DFT results

1. fcc Au(100) deposited on tetragonal Ba₂ZrO₄(001): r2SCAN+rVV10 (remark: this method failed a lab check: work of separation) ideal work of separation (W_sep) 0.853 J m⁻²
2. cubic Fe(110) deposited on delafossite CuCrO₂(1-102), lattice match 2: r2SCAN+rVV10 shortest interatomic distance across the interface 2.17 angstrom, interfacial dipole 0.937 eV
3. tetragonal SrMoO₄(001) deposited on trigonal CaCd₂As₂(0001): r2SCAN+rVV10 ideal work of separation (W_sep) 0.561 J m⁻², shortest interatomic distance across the interface 2.35 angstrom, interfacial dipole -0.646 eV
4. orthorhombic Si₂CN₄(100) covered by cubic SrF₂(110): r2SCAN+rVV10 with HSE06 band edges valence band offset of the film with respect to the substrate -2.57 eV, conduction band offset of the film with respect to the substrate 0.728 eV
5. Pm-3n V3Si(111) on P63/mmc Mg(0001): r2SCAN+rVV10 ideal work of separation (W_sep) 2.28 J m⁻², shortest interatomic distance across the interface 2.74 angstrom, contact potential difference Φ(film) − Φ(substrate) 0.0406 eV
6. InₓAl₁₋ₓAs (x = 0.5625)/InₓGa₁₋ₓAs (x = 0.5) interface on a (110) InP substrate: HSE06+SOC conduction band offset of the second layer with respect to the first layer -0.436 eV, valence band offset of the first layer with respect to the second layer -0.220 eV, calculated bandgap of the first layer 1.30 eV, calculated bandgap of the second layer 0.644 eV
7. cubic NaCl(110) deposited on cubic SrF₂(111), lattice match 3: r2SCAN+rVV10 ideal work of separation (W_sep) 0.357 J m⁻², shortest interatomic distance across the interface 2.28 angstrom, interfacial dipole 0.483 eV
8. hexagonal TaSi₂(10-10) deposited on orthorhombic CaBr₂(110): r2SCAN+rVV10 (remark: this method failed a lab check: work of separation) ideal work of separation (W_sep) 0.734 J m⁻²
9. AlSiCN [P3m1, #156]: r2SCAN calculated E_gap 0.84 eV
10. cubic CdF₂(111) covered by orthorhombic Ag₂SO₄(001): r2SCAN+rVV10 with HSE06 band edges valence band offset of the film with respect to the substrate 2.89 eV, conduction band offset of the film with respect to the substrate 0.829 eV
11. In₀.₁₂₅Ga₀.₈₇₅As₀.₂₅Sb₀.₇₅/InₓGa₁₋ₓSb (x = 0.0625) interface on a (001) Al₀.₈₁₂₅Ga₀.₁₈₇₅Sb substrate: HSE06+SOC conduction band offset of the second layer with respect to the first layer 0.264 eV, valence band offset of the first layer with respect to the second layer -0.0350 eV, calculated bandgap of the first layer 0.213 eV, calculated bandgap of the second layer 0.442 eV
12. monoclinic AlGa₃N₄(010) [wurtzite (11-20)] deposited on orthorhombic BaTiO₃(010): r2SCAN+rVV10 ideal work of separation (W_sep) 1.45 J m⁻², shortest interatomic distance across the interface 1.82 angstrom, interfacial dipole 1.15 eV